- clean W(110), isopropoxodimethylaluminium adsorbed on a full inhibitor layer of butanethiol (bound by BuSH → C4H9S* + ½ H2; 6.1 per nm²), cell footprint 1.48 nm², gas pressure set to 10 Pa: transition-state theory on r2SCAN+rVV10 (remark: not checked against measurements; with estimated vibrations) lg θeq for molecular adsorption at 250 °C, with no reactions considered -10.8
- clean TiN(100), tricarbonyl(trimethylenemethane)ruthenium adsorbed on a full inhibitor layer of methanesulfonic acid (bound by MeSO3H → CH3SO3* + ½ H2; 5.6 per nm²), less one molecule per cell,, cell footprint 1.78 nm², gas pressure set to 10 Pa: transition-state theory on r2SCAN+rVV10 (remark: not checked against measurements; its electronic state is in doubt; with estimated vibrations) lg θeq for molecular adsorption at 250 °C, with no reactions considered -6.6
- OH-terminated amorphous HfO₂ (6.7 OH nm⁻²), (cyclopentadienyl)indium adsorbed on a full inhibitor layer of (dimethylamino)trimethylsilane (bound by SiMe3(NMe2) + H* → SiC3H9* + C2H7N; 2.5 per nm²), less one molecule per cell,, cell footprint 1.19 nm², gas pressure set to 10 Pa: transition-state theory on rev-vdW-DF2//r2SCAN+rVV10 (remark: not checked against measurements; one patch of a glass that a learned potential made; with estimated vibrations) lg θeq for molecular adsorption at 250 °C, with no reactions considered -7.1
- bare Cu(111), Si(NCO)4 adsorbed on a full inhibitor layer of butanethiol (bound by BuSH → C4H9S* + ½ H2; 6.1 per nm²), 1.48 nm² cell, gas at 10 Pa: transition-state theory on r2SCAN+rVV10 (remark: not checked against measurements; with estimated vibrations) lg θeq for molecular adsorption at 250 °C, with no reactions considered -10.7
- H-passivated Si(110) with a single H bonded to every outermost Si atom, Mo(CO)6 adsorbed, cell footprint 1.25 nm², gas pressure set to 10 Pa: transition-state theory on ωB97M-V//r2SCAN+rVV10 (remark: not checked against measurements) lg θeq for molecular adsorption at 250 °C, with no reactions considered -9.6
- OH-terminated amorphous SiO₂ (4.1 OH nm⁻²), SiH2I2 adsorbed on a full inhibitor layer of (dimethylamino)trimethylsilane (bound by SiMe3(NMe2) + H* → SiC3H9* + C2H7N; 2.8 per nm²), cell footprint 1.45 nm², gas pressure set to 10 Pa: transition-state theory on HSE06-D3(BJ)//r2SCAN+rVV10 (remark: not checked against measurements; one patch of a glass that a learned potential made; the slab has a lower form; with estimated vibrations) lg θeq for molecular adsorption at 400 °C, with no reactions considered -9.3
- O-MoOCl₃*-bearing amorphous Ta₂O₅ surface with 4.7 OH per nm², made by O-H* + MoOCl₄ → O-MoOCl₃* + HCl, H2 adsorbed, cell footprint 1.27 nm², gas pressure set to 10 Pa: transition-state theory on optB88-vdW//r2SCAN+rVV10 (remark: not checked against measurements; one patch of a glass that a learned potential made; the precursor's own reaction is doubtful; the slab has a lower form) lg θeq for molecular adsorption at 250 °C, with no reactions considered -7.6
- OH-terminated wz-CoO(0001), 5.7 bridge-bonded OH per nm², a model for cobalt's native oxide, tricarbonyl(trimethylenemethane)ruthenium adsorbed on a full inhibitor layer of butanethiol (bound by BuSH + OH* → C4H9S* + H2O; 5.7 per nm²), cell footprint 1.40 nm², gas pressure set to 10 Pa: transition-state theory on r2SCAN+rVV10 (remark: not checked against measurements; with estimated vibrations) lg θeq for molecular adsorption at 250 °C, with no reactions considered -10.8
- clean TiC(100), bis(ethylcyclopentadienyl)ruthenium adsorbed on a full inhibitor layer of butanethiol (bound by BuSH → C4H9S* + H*; 2.5 per nm²), less one molecule per cell,, cell footprint 1.21 nm², gas pressure set to 10 Pa: transition-state theory on rev-vdW-DF2//r2SCAN+rVV10 (remark: not checked against measurements; with estimated vibrations) lg θeq for molecular adsorption at 250 °C, with no reactions considered -4.8
- clean Ru(0001), Co(CO)3(NO) adsorbed, cell footprint 1.01 nm², gas pressure set to 10 Pa: transition-state theory on r2SCAN+rVV10 lg θeq for molecular adsorption at 250 °C, with no reactions considered 0.0
- amorphous Si3N4 with 4.3 NH2 and 4.3 NH per nm², HfCl4 adsorbed on a full inhibitor layer of octylphosphonic acid (bound by OctPO3H2 + NH2* → PC8H18O3* + NH3; 4.3 per nm²), 1.16 nm² cell, gas at 10 Pa: transition-state theory on optB88-vdW//r2SCAN+rVV10 (remark: not checked against measurements; one patch of a glass that a learned potential made; the slab has a lower form; with estimated vibrations) lg θeq for molecular adsorption at 250 °C, with no reactions considered -8.0
- Cu₂O(100) with 5.6 bridging OH per nm² (a model of copper's native oxide), carrying the product of O-H* + MoO₂Br₂ → O-MoO₂Br* + HBr, H2 adsorbed, cell footprint 1.43 nm², gas pressure set to 10 Pa: transition-state theory on rev-vdW-DF2//r2SCAN+rVV10 (remark: not checked against measurements) lg θeq for molecular adsorption at 250 °C, with no reactions considered -7.0
- bare Pt(111), HfCl4 adsorbed on a full inhibitor layer of pyridine (bound by pyridine → C5H4N* + ½ H2; 4.2 per nm²), less one molecule per cell,, 1.67 nm² cell, gas at 10 Pa: transition-state theory on r2SCAN+rVV10 (remark: not checked against measurements; it binds more strongly between the inhibitors; rates may be too high at low temperature; with estimated vibrations) lg θeq for molecular adsorption at 250 °C, with no reactions considered -4.8
- bare amorphous Al₂O₃ surface, bis(ethylcyclopentadienyl)ruthenium adsorbed on a full inhibitor layer of aniline (bound by aniline → C6H6N* + H*; 2.7 per nm²), cell footprint 1.11 nm², gas pressure set to 10 Pa: transition-state theory on rev-vdW-DF2//r2SCAN+rVV10 (remark: not checked against measurements; one patch of a glass that a learned potential made; with estimated vibrations) lg θeq for molecular adsorption at 250 °C, with no reactions considered -3.8
- bare Mo(110), H2 adsorbed on a full inhibitor layer of iodoethane (bound by EtI → C2H5* + I*; 2.6 per nm²), 1.54 nm² cell, gas at 10 Pa: transition-state theory on r2SCAN+rVV10 (remark: this method missed its lab check on layers' densities and losses) lg θeq for molecular adsorption at 250 °C, with no reactions considered -6.9